First-principles data

trigonal S in P3₁21, no. 152 | SCAN | computed direct band gap: 2.511 eV
orthorhombic MgSeTeZn in Pmm2, no. 25, +1.5% equibiaxial strain in (001) | r²SCAN | computed direct band gap: 1.835 eV
antifluorite Na₂O, +2.4% [111] uniaxial strain, lateral dimensions fixed | B3LYP | computed direct band gap: 3.591 eV
monoclinic GeHfO₈Si₂ in C2, no. 5 | HSE06@PBE | computed direct band gap: 6.257 eV